First-principles data

A surface Ti atom (bonded to H and 8 Si, and to C of the adsorbate; level with the adsorbate-free surface's top heavy atom) beside intact adsorbed Ta(NtBu)(NEt2)3 on clean C54-TiSi2(001) slab (0.64 nm⁻² coverage) was studied in PBEsol ΔSCF on r²SCAN+rVV10 geometries (remark: its lab check passed, but had no case like this; the thin slab distorts; the surface is metastable, as it has a lower form; partly dissociated, with a bond stretched by over 18%; at best metastable, as a reacted form is lower; a bond of the surface opens), where its ΔEB(Ti 2p3/2) relative to the substrate line equals 0.36 eV.
Within PBEsol ΔSCF on r²SCAN+rVV10 geometries, a surface Ti atom (bonded to 5 N, and to N of the adsorbate; 0.1 Å below the adsorbate-free surface's top heavy atom; one of 2 alike) beside the adsorbed product of the step Zr(NEtMe)4 → Zr(NEtMe)3* + NEtMe* on bare TiN (100) substrate (0.86 nm⁻² coverage) (remark: its lab check passed, but had no case like this; the product may have lower forms) is found to have a ΔEB(Ti 2p3/2) relative to the substrate line of -0.07 eV.
A surface Ti atom (bonded to 5 O, and to C of the adsorbate; 0.9 Å below the adsorbate-free surface's top heavy atom) beside the adsorbed product of the step AlMe3 → AlMe2* + Me* on pristine rutile TiO2(110) (0.87 nm⁻² coverage) was studied in HSE06 ΔSCF on r²SCAN+rVV10 geometries (remark: its lab check passed, but had no case like this; the product may have lower forms; less sure, as electrons probably drifted into a level that the hole pulls down; less sure for a transition metal in a compound), where its ΔEB(Ti 2p3/2) relative to the substrate line equals -0.56 eV.